First-principles data

DFT (r2SCAN) run on Pa2CoC2 (I4/mmm) finished: modulus of rigidity (G) = 56 GPa, Young's modulus of elasticity = 149 GPa